DFT results

[PBEsol ΔSCF on r²SCAN+rVV10 geometries] AlN(0001), with three F for every four top Al atoms, surface Al atom (bonded to 3 N; 2.1 Å below the adsorbate-free surface's top heavy atom) beside reacted GaMe3 (split into C2H6Ga (on Al and F) and CH3 (on Al)), coverage 1.00 per nm² (remark: its lab check passed, but had no case like this; the slab has an unscreened polarization field; the slab's own field lowers the top's lines by roughly 0.55 eV against the substrate's; its calibration, in a metal, may not carry over; other products may be lower): core-level Al 2p3/2 binding energy (from the vacuum level of the adsorbate-free surface, calibrated to one measured line) = 80.51 eV
[r²SCAN+rVV10] one Cl atom on suspended single-layer 1H-MoS2 with one upper-face S replaced by O, where it lands from above: harmonic wavenumber of the guest with the sheet held still (highest mode) = 170 cm-1
[DFT (r2SCAN)] amorphous indium-gallium oxide (1:5 In:Ga), O atom (bonded to 1 In and 3 Ga; 3.59 Å from the defect) at an O vacancy (charge +2; the missing O was bonded to 2 In and 2 Ga; nearest metals Ga at 1.7 Å, Ga at 2.2 Å, In at 2.5 Å, In at 2.9 Å and Ga at 3.1 Å) (remark: not checked against measurements; a learned potential made the glass; includes a lasting rearrangement of the glass; without the cell's charged background, about 0.2 eV higher per unit of positive charge; with the core hole its sign may differ): initial-state O 1s binding-energy shift (relative to its element's mean in the defect-free film) = 0.64 eV, initial-state O 1s binding-energy shift (relative to the same atom without the defect) = -0.16 eV
[rev-vdW-DF2] reaction SiH3N(CH3)2* → N(CH3)2* + SiH3* on Si-terminated MnP-type RhSi(011) (axes b < a < c) precovered with 3.8 CH2CHCH2 per nm², 1.58 nm² cell (remark: this method missed its lab check on clean surfaces' barriers; the layer has a lower arrangement that the search missed; the layer rearranges into a higher form than its reference, and a lower one may exist; only an estimate, as no saddle converged): energy of the transition state less that on the clean surface, both relative to the gas = 0.52 eV
[PBEsol on rescaled r²SCAN geometries] CZr (Fm-3m, cubic), O interstitial, O takes a site of C and pushes that atom out, under 1 bar each of H2O and H2, if no compound forms (remark: not checked against measurements): log10 of the solubility in O atoms per host atom (100 °C) = -19.6, log10 of the solubility in O atoms per host atom (400 °C) = -11.1, log10 of the solubility in O atoms per host atom (800 °C) = -7.1
[r²SCAN ΔSCF] monoclinic HfO2 (P2_1/c, monoclinic), Y incorporated on the Hf sublattice next to Zr incorporated on the Hf sublattice, charge -1, atom: Zr with 7 O at 1.99 to 2.27 Å, part of the defect (remark: such values missed their lab check, which had only other elements): core-level Zr 3d binding-energy shift (relative to Zr on Hf's site at charge 0) = -0.31 eV, initial-state part of the Zr 3d shift (relative to Zr on Hf's site at charge 0) = -0.33 eV, final-state (screening) part of the Zr 3d shift (relative to Zr on Hf's site at charge 0) = 0.02 eV
[r²SCAN+rVV10 with HSE06 band edges] AlGaSb2 (P-4m2, tetragonal), Ir incorporated on the Al sublattice, an ordered alloy, with the pure elements as reservoirs (remark: a lower state may be missing; not checked against measurements): formation energy with Fermi level in mid gap = 2.23 eV, most stable charge with Fermi level in mid gap = 0.00 e
[DD-r²SCAN] alpha-Al2O3, C incorporated on the Al sublattice next to Si incorporated on the Al sublattice, in its lowest form at each charge (remark: not checked against measurements): relaxation volume (charge +2, Fermi level at the valence band top) = -1.6 Å³, relaxation volume (charge +2, Fermi level at the conduction band bottom) = 14.5 Å³, slope of the formation energy with tensile biaxial strain in the (001) plane (charge +2, Fermi level at the valence band top) = 355 meV/%, slope of the formation energy with tensile strain under uniaxial stress along [100] (charge +2, Fermi level at the valence band top) = 125 meV/%